First-principles data

Si(111) functionalized with 1/3 ML each of CH3, H and SH under +2% strain was studied in DFT (PBEsol) (remark: counted from the hydrogen-terminated face), where its surface stress change equals 0.0735 N/m.
⅔ H + ⅓ SiH3 on Si(111) at −1% strain was studied in DFT (PBEsol) (remark: counted from the hydrogen-terminated face), where its surface stress change equals 0.0615 N/m.
Within r2SCAN meta-GGA, Th2Au(001) surface (space group I4/mcm) is found to have a surface energy σ of 1.1 J/m^2.
Within r2SCAN+rVV10, the (110) surface of La2SnSb3 (space group P-4m2) is found to have a surface energy σ of 0.7 J/m^2.
Ba2Y2Cu13 (space group R-3m) was studied in r2SCAN meta-GGA, where its ΔEf equals -0.1 eV/atom.
K5AlO4 (space group I222) was studied in r2SCAN+U, at the ground state's structure, where its estimated energy gap from the Eu²⁺ 5d level to the bottom of the conduction band equals 0.30 eV.
SiO2: α-quartz with 2 C, 1 N and 1 H added, and 2 Si removed, structure 61edd9 was studied in r2SCAN meta-GGA, where its energy relative to the starting structure equals -0.24 eV.
Within r2SCAN+rVV10, YRh5(11-21) surface (space group P6/mmm) is found to have a surface energy σ of 2.2 J/m^2.